Computed values

crystal  symmetry  functional  result
Ca3Mg2Cu2Sb4  P-3m1  r2SCAN+rVV10 shifted to the HSE06 gap  refractive index at long wavelengths 3.25; electronic permittivity 10.5; refractive index at 589 nm 4.15; birefringence at long wavelengths 0.125; birefringence at 589 nm 0.341; onset of direct absorption at 1 per μm 1.80 eV
TlCuHfS3  Cmcm  r2SCAN shifted to the HSE06 gap  refractive index at long wavelengths 2.85; electronic permittivity 8.12; refractive index at 589 nm 3.22; birefringence at long wavelengths 0.209; birefringence at 589 nm 0.352; onset of direct absorption at 1 per μm 1.91 eV
C4H6FKN2O6S  P-1  r2SCAN+rVV10 shifted to the HSE06 gap  refractive index at long wavelengths 1.62; electronic permittivity 2.62; refractive index at 589 nm 1.64; birefringence at long wavelengths 0.185; birefringence at 589 nm 0.197; Abbe number 52
Rb3HSe  Pm-3m  r2SCAN+rVV10 shifted to the HSE06 gap  refractive index at long wavelengths 1.88; electronic permittivity 3.55; refractive index at 589 nm 1.97; Abbe number 13; onset of direct absorption at 1 per μm 3.43 eV; theoretical onset above band gap 0.02 eV
C26H36Br2N4O6  P-1  r2SCAN+rVV10 shifted to the HSE06 gap  refractive index at long wavelengths 1.71; electronic permittivity 2.94; refractive index at 589 nm 1.75; birefringence at long wavelengths 0.329; birefringence at 589 nm 0.377; Abbe number 26
Y2FeCrO6  P21/c  r2SCAN+U shifted to the HSE06 gap  refractive index at long wavelengths 2.15; electronic permittivity 4.62; refractive index at 589 nm 2.22; birefringence at long wavelengths 0.047; birefringence at 589 nm 0.057; Abbe number 19
Li3MnV(P2O7)2  P1  r2SCAN+U shifted to the HSE06 gap  refractive index at long wavelengths 1.62; electronic permittivity 2.62; refractive index at 589 nm 1.64; birefringence at long wavelengths 0.044; birefringence at 589 nm 0.055; Abbe number 43
C16H15NOS  Cc  r2SCAN+rVV10 shifted to the HSE06 gap  refractive index at long wavelengths 1.78; electronic permittivity 3.17; refractive index at 589 nm 1.82; birefringence at long wavelengths 0.098; birefringence at 589 nm 0.111; Abbe number 27
Na2BaMnF6  R3  r2SCAN+U shifted to the HSE06 gap  refractive index at long wavelengths 1.45; electronic permittivity 2.10; refractive index at 589 nm 1.46; birefringence at long wavelengths 0.009; birefringence at 589 nm 0.009; Abbe number 79
Ba2Cu2US5  C2/m  r2SCAN shifted to the HSE06 gap  refractive index at long wavelengths 2.50; electronic permittivity 6.24; refractive index at 589 nm 2.82; birefringence at long wavelengths 0.200; birefringence at 589 nm 0.399; onset of direct absorption at 1 per μm 1.88 eV
C8H6N2O  P21/c  r2SCAN+rVV10 shifted to the HSE06 gap  refractive index at long wavelengths 1.87; electronic permittivity 3.51; refractive index at 589 nm 1.95; birefringence at long wavelengths 0.529; birefringence at 589 nm 0.618; Abbe number 15
Cs2RbBAs2  C2/c  r2SCAN+rVV10 shifted to the HSE06 gap  refractive index at long wavelengths 2.23; electronic permittivity 4.98; refractive index at 589 nm 2.58; birefringence at long wavelengths 0.585; birefringence at 589 nm 1.095; onset of direct absorption at 1 per μm 2.30 eV
silver(II) fluorosulfate  P-1  r2SCAN+rVV10 shifted to the HSE06 gap  refractive index at long wavelengths 1.78; electronic permittivity 3.18; refractive index at 589 nm 2.22; birefringence at long wavelengths 0.426; birefringence at 589 nm 1.246; onset of direct absorption at 1 per μm 2.25 eV
CsZnPdF6  Imma  r2SCAN shifted to the HSE06 gap  refractive index at long wavelengths 1.72; electronic permittivity 2.95; refractive index at 589 nm 1.81; birefringence at long wavelengths 0.184; birefringence at 589 nm 0.328; onset of direct absorption at 1 per μm 2.75 eV
Ba2MgAsP  Cmc21  r2SCAN+rVV10 shifted to the HSE06 gap  refractive index at long wavelengths 2.80; electronic permittivity 7.86; refractive index at 589 nm 3.39; birefringence at long wavelengths 0.088; birefringence at 589 nm 0.127; onset of direct absorption at 1 per μm 1.64 eV
Rb2Cu2ThS4  C2/m  r2SCAN shifted to the HSE06 gap  refractive index at long wavelengths 2.31; electronic permittivity 5.32; refractive index at 589 nm 2.47; birefringence at long wavelengths 0.231; birefringence at 589 nm 0.324; onset of direct absorption at 1 per μm 2.39 eV
LiAuF2  R-3m  r2SCAN shifted to the HSE06 gap + SOC  refractive index at long wavelengths 2.33; electronic permittivity 5.41; refractive index at 589 nm 2.56; birefringence at long wavelengths 0.604; birefringence at 589 nm 0.870; onset of direct absorption at 1 per μm 3.25 eV
GaSeCl  Pmn21  r2SCAN+rVV10 shifted to the HSE06 gap  refractive index at long wavelengths 2.18; electronic permittivity 4.74; refractive index at 589 nm 2.27; birefringence at long wavelengths 0.105; birefringence at 589 nm 0.138; Abbe number 18
C9H19B10N  P-1  r2SCAN+rVV10 shifted to the HSE06 gap  refractive index at long wavelengths 1.79; electronic permittivity 3.21; refractive index at 589 nm 1.83; birefringence at long wavelengths 0.159; birefringence at 589 nm 0.180; Abbe number 33
K2SrNb6F18  R-3  r2SCAN shifted to the HSE06 gap  refractive index at long wavelengths 2.19; electronic permittivity 4.79; refractive index at 589 nm 3.36; birefringence at long wavelengths 0.015; birefringence at 589 nm 0.250; onset of direct absorption at 1 per μm 2.23 eV
YInTe2  Amm2  r2SCAN+rVV10 shifted to the HSE06 gap  refractive index at long wavelengths 5.13; electronic permittivity 26.3; refractive index at 589 nm 3.26; birefringence at long wavelengths 2.682; birefringence at 589 nm 2.686; onset of direct absorption at 1 per μm 0.41 eV
vacancy-ordered double perovskite Rb2ZrCl6  Fm-3m  r2SCAN+rVV10 shifted to the HSE06 gap  refractive index at long wavelengths 1.78; electronic permittivity 3.17; refractive index at 589 nm 1.82; Abbe number 28; onset of direct absorption at 1 per μm 4.98 eV; theoretical onset above band gap 0.14 eV
europium(II) tetraborate  Pmn21  r2SCAN shifted to the HSE06 gap  refractive index at long wavelengths 1.73; electronic permittivity 3.01; refractive index at 589 nm 1.75; birefringence at long wavelengths 0.004; birefringence at 589 nm 0.004; Abbe number 70
ErBiGeO5  Pbca  r2SCAN shifted to the HSE06 gap  refractive index at long wavelengths 2.01; electronic permittivity 4.03; refractive index at 589 nm 2.05; birefringence at long wavelengths 0.012; birefringence at 589 nm 0.014; Abbe number 32
Ruddlesden-Popper dicalcium manganate  I41/acd  r2SCAN+U shifted to the HSE06 gap  refractive index at long wavelengths 2.20; electronic permittivity 4.86; refractive index at 589 nm 2.33; birefringence at long wavelengths 0.004; birefringence at 589 nm 0.028; onset of direct absorption at 1 per μm 2.93 eV
La3O4At  P4/mmm  r2SCAN shifted to the HSE06 gap  refractive index at long wavelengths 2.12; electronic permittivity 4.49; refractive index at 589 nm 2.18; birefringence at long wavelengths 0.112; birefringence at 589 nm 0.130; Abbe number 24
AgGa5Se8  C2  r2SCAN shifted to the HSE06 gap  refractive index at long wavelengths 2.65; electronic permittivity 7.04; refractive index at 589 nm 2.91; birefringence at long wavelengths 0.028; birefringence at 589 nm 0.074; onset of direct absorption at 1 per μm 1.80 eV
Li3Eu2NbN4  C2/c  r2SCAN shifted to the HSE06 gap  refractive index at long wavelengths 2.62; electronic permittivity 6.88; refractive index at 589 nm 3.24; birefringence at long wavelengths 0.085; birefringence at 589 nm 0.282; onset of direct absorption at 1 per μm 1.80 eV
Mn6O5F7  P1  r2SCAN+U shifted to the HSE06 gap  refractive index at long wavelengths 2.13; electronic permittivity 4.55; refractive index at 589 nm 2.71; birefringence at long wavelengths 0.391; birefringence at 589 nm 1.385; onset of direct absorption at 1 per μm 2.00 eV
Mg14CoFeO16  Pmmm  r2SCAN+U shifted to the HSE06 gap  refractive index at long wavelengths 1.75; electronic permittivity 3.07; refractive index at 589 nm 1.77; birefringence at long wavelengths 0.016; birefringence at 589 nm 0.019; Abbe number 51
Na4ThS4  C2/m  r2SCAN+rVV10 shifted to the HSE06 gap  refractive index at long wavelengths 2.01; electronic permittivity 4.05; refractive index at 589 nm 2.10; birefringence at long wavelengths 0.089; birefringence at 589 nm 0.106; Abbe number 14
C14H15Br2NO  P-1  r2SCAN+rVV10 shifted to the HSE06 gap  refractive index at long wavelengths 1.76; electronic permittivity 3.10; refractive index at 589 nm 1.80; birefringence at long wavelengths 0.233; birefringence at 589 nm 0.261; Abbe number 31